Calculated properties

## CaMgAu4 [F-43m]
WC results
remark: doubtful: it includes the strain energy of another functional's geometry
E_form: -0.51 eV per atom